Calculations on an In atom (neighbours O at 2.09, 2.11, 2.16, 2.18 and 2.20 Å; nearest metal In at 3.22 Å; 4.87 Å from the defect) at an O vacancy (charge +1; the missing O was bonded to 3 In; nearest metals In at 1.9 Å, In at 2.2 Å, In at 2.3 Å, Ga at 3.0 Å and Zn at 3.1 Å) in amorphous phase of In-Ga-Zn-O with 4:2:3 cation stoichiometry with HSE06 on r2SCAN geometries (remark: a learned potential made the glass; it may ionize in a larger cell; this form is never the stable one in HSE06) yield a spin-up minus spin-down s-electron count in the atomic PAW sphere of 0.005 electrons, a p-electron spin moment of the atom within its PAW sphere of 0.003 electrons and a d-orbital spin population in the atom's PAW sphere of 0.001 electrons.
With DFT-r2SCAN, we obtain for an O atom (bonded to 1 In and 3 Zn; 2.88 Å from the defect) at interstitial H (charge -1; as a hydroxyl; nearest metals Zn at 2.2 Å, In at 2.6 Å, Ga at 2.6 Å, In at 2.7 Å and In at 2.8 Å) in InGaZnO₄ quenched into the amorphous state at 3 K ps⁻¹ (remark: not checked against measurements; a learned potential made the glass; metals trap two of the electrons, and in HSE06 such forms are almost never as stable as charge +1; includes a lasting rearrangement of the glass; without the cell's charged background, about 0.2 eV higher per unit of positive charge; with the core hole its sign may differ) an initial-state O 1s core-level binding energy shift relative to the O average in the defect-free film of -0.15 eV and an initial-state O 1s core-level binding energy shift relative to the same atom in the defect-free structure of 0.18 eV.
Calculations on Y in place of Al at the 180° domain wall on (11-20) in wurtzite AlN (the armchair inversion boundary, charge 0, one defect per 107 Å² of wall, wall moving held flat) with r2SCAN on r2SCAN+rVV10 geometries (remark: not checked against measurements) yield an energy barrier for the DW to step through the point defect, easy direction of motion of 1.854 eV, an energy barrier for the DW to step through the point defect, hard direction of motion of 1.855 eV, a maximum cumulative energy rise as the domain wall passes the defect, easier direction of 2.166 eV, a ΔE_barrier for the DW to pass the defect, overall, harder direction of 2.166 eV and an energy barrier for moving the defect-free domain wall over the same wall area of 2.048 eV.
Calculations on the gas-phase electron-impact dissociative ionization BCl₃(OH₂) + e⁻ → Cl⁺ + BCl₂(OH₂) + 2e⁻ with r2SCAN-D4//ωB97X-D3(BJ) (remark: not checked against measurements) yield a thermochemical threshold Eth(0 K) of 17.82 eV.
Calculations on Li_Si in 3C-SiC (neutral, 3 unpaired electrons) with DFT-HSE06 (remark: from a small supercell, whose images affect the defect strongly) yield a distance between Li and its nearest C neighbour of 2.07 angstrom, a k_stretch(Li–C) for the nearest C of 3.4 eV/Å², a distance from Li to each of its 2nd to 4th closest C neighbours of 2.08 angstrom and a k_stretch(Li–C) for the 2nd–4th closest C atoms to Li of 2.9 eV/Å².
Calculations on F_O in Si₂N₂O [Cmc2₁, no. 36] (in its lowest form at each charge) with DFT-HSE06 (remark: not checked against measurements) yield a lowest principal value of the elastic dipole tensor for q = -1, EF = E_VBM (positive = expansive) of -10.5 eV, a P2 (principal elastic dipole components ordered P1 ≤ P2 ≤ P3, positive = expansive), q = -1, EF = E_VBM of -2.1 eV and a maximum eigenvalue of the elastic dipole tensor Pij for q = -1 and EF = E_VBM (positive = expansive) of 1.3 eV.
Calculations on the gas-phase dissociation InMe(NEtMe)⁻ → InMe + NEtMe⁻ with ωB97M-V//ωB97X-D3(BJ) (remark: not checked against measurements) yield a 0 K dissociation energy of 2.06 eV.
With RPBE//r2SCAN+rVV10, we obtain for the reaction Cl(g) → Cl(surface) on rearranged form of bare C54-TiSi2(001), after adsorbing 0.6 Cl per nm² (1.57 nm² cell) (remark: not checked against measurements; a rebuilt layer, which a real surface needn't reach) a mean ΔE_rxn from zero up to this coverage of -3.33 eV.
With r2SCAN on HSE06 geometries, we obtain for the N_O–Mg_Si center in quartz (SiO₂) [P3₂21, no. 154] (charge 0, spin 1/2, about C1 symmetry, nucleus: O with 2 Si at 1.62 to 1.64 Å, 2.71 Å from the atom with the most spin) a ¹⁷O quadrupolar coupling constant CQ of -5.63 MHz and a local spin population from Voronoi analysis of 0.006 electrons.
With B2GP-PLYP-D3(BJ)//ωB97X-D3(BJ), we obtain for the gas-phase dissociation GeCl2(PMe3) → GeCl2 + PMe3 (remark: not checked against measurements) a bond strength (BDE, 0 K) of 1.22 eV.
With DFT-r2SCAN, we obtain for the N-for-O substitution in amorphous In-Zn oxide with 1 In to every 3 Zn (charge -1, as a nitride ion, with N bonded to Zn at 1.90 Å, Zn at 1.92 Å, Zn at 1.93 Å, In at 2.09 Å) (remark: a learned potential made the glass; in a larger cell the conduction band may take its electrons) a harmonic frequency of the defect's highest localized mode with the host clamped of 651 cm⁻¹ and a Bader effective charge of that N of -1.53 e.
Calculations on a Zn atom (bonded to 4 O at 1.90 to 2.02 Å) in non-crystalline In-Zn oxide of metal composition In:Zn = 1:5 (defect-free, quenched sample 2) with HSE06 on r2SCAN geometries (remark: such values missed their lab check; a learned potential made the glass) yield a ⁶⁷Zn NQCC (C_Q) of 19.8 MHz.
Calculations on the product complex of the gas-phase protolysis CoCp2 + CH3OH → Co(CH3O)Cp + CpH (doublet) with PW6B95-D3(BJ)//ωB97X-D3(BJ) (remark: not checked against measurements) yield a H(298 K) − ΣH(free reactants, 298 K) of 61.9 kJ mol⁻¹.
Calculations on an N atom (bonded to 2 C and Hf) of intact adsorbed Hf(NMe2)4 on bare Rh(111) (coverage 1.01 per nm²) with r2SCAN ΔSCF on r2SCAN+rVV10 geometries (remark: not checked against measurements) yield an initial-state contribution to the N 1s core-level shift relative to N bonded to 2 C and Hf in gas-phase Hf(NMe2)4, with the work function of the adsorbate-free surface added of 1.70 eV.
Calculations on scandium-doped wurtzite GaN (16.7% of cation sites) (stress-free, one quasi-random Ga40Sc8N48 cell, single domain) with DFT (LDA) (remark: not checked against measurements) yield a piezoelectric stress constant e33 of 1.24 C/m2, a piezoelectric stress constant e31 of -0.52 C/m2, a piezoelectric stress constant e15 of -0.31 C/m2 and a piezoelectric stress constant e31,f of a clamped thin film of -1.00 C/m2.
Calculations on dissociation of adsorbed SiCl₂ into SiCl* and Cl* on Si-terminated TaSi₂(10-12) with rev-vdW-DF2 (remark: the saddle is mainly another motion than the bond's breaking) yield a stretched Si-Cl bond length in the TS geometry (bond breaking) of 2.16 angstrom, an imaginary frequency of the transition state (magnitude, rigid slab) of 34 cm⁻¹, a net QTAIM charge on the adsorbate in the transition state of -0.30 e and a ZPE correction to Ea,fwd of 0.00 eV.